Crystal & Space group & System & Theory & min. optical phonon freq. at Γ (imag. as negative) [cm^-1] \\
\hline
Zn$_2$MgO$_3$ & P3m1 & biaxial ε$_∥$ = -2%, (0001) plane & CHGNet 0.3.0 (machine-learned potential) & 46.98 \\